Calculated properties

Ra2CaBi2 (Cc), Cs substituting for Ra (5-fold site), 1 in 12 / hybrid DFT (HSE06) (remark: doubtful: it includes the strain energy of another functional's geometry) / ΔE_sub 2.0 eV
Mg2VIn3S8 (R-3m), neutral S vacancy (next to 2 In, 1 Mg and 1 V), 28-atom cell / DFT-LDA / DOS within ~0.4 eV of EF 0.251 states/eV per atom / spin polarization near EF 81.49 % / total spin magnetic moment of the cell 5.597 Bohr magnetons / largest local spin magnetic moment μ_spin 2.784 Bohr magnetons
PuNiC2 (Amm2), (010) surface, 4.5 Å film / hybrid DFT (HSE06) / calculated E_gap 0.0 eV
CaAgAsO4 (I-4), neutral Ag on the As site, 28-atom cell / GW (G₀W₀@r2SCAN) / calculated E_LUMO − E_HOMO 1.614 eV
Cu2MoSe4 (I-42m), free-standing 2D crystal, 1 layer / DFT (r2SCAN) / E_vac − E_VBM 5.4 eV
BaB2GeO6 (R-3) / vdW-DF-cx / calculated width of the largest electronic gap close to EF 4.303 eV / calculated E_LUMO − E_HOMO 4.303 eV
Pt (platinum), substitutional Nb impurity, 12.5% Nb / WC / DOS within ~0.4 eV of EF 0.996 states/eV per atom
Zr2RuRh (Amm2) / BLYP / DOS within ~0.4 eV of EF 0.553 states/eV per atom